With r²SCAN+rVV10, we obtain for Hf(NMe2)4 adsorbed on bare MgO(100) (adsorbed as the whole molecule, 0.71 per square nanometre) a shortest bond from adsorbate N to surface Mg of 2.29 Å, a shortest bond from adsorbate Hf to surface O of 2.23 Å, a largest change in Hf-N bond length on adsorption of 0.115 Å and a largest change in C-N bond length on adsorption of 0.017 Å.